γ-copper(I) bromide (F-43m); GGA-PBEsol; lattice parameter a 5.581 Å; density 5.481 g/cm³; average nearest-neighbor distance 2.417 Å; shortest Br–neighbor distance in the first coordination shell 2.417 Å; maximum first-shell Br–neighbour separation r_max 2.417 Å; vs experimental value: a = 5.68 Å (cubic), density = 5.05 g/cm³
MnCo (Pm-3m); WC; magnetization M 2.0 μB per atom
HfN4Ti3 (Cmmm); LDA (VWN); calculated energy gap 0.0 eV
InGaAsSb (R3m), +2% biaxial strain in the (0001) plane, other dimensions held; LDA; average nearest-neighbor distance 2.619 Å; shortest In–neighbor distance in the first coordination shell 2.626 Å; maximum first-shell In–neighbour separation r_max 2.746 Å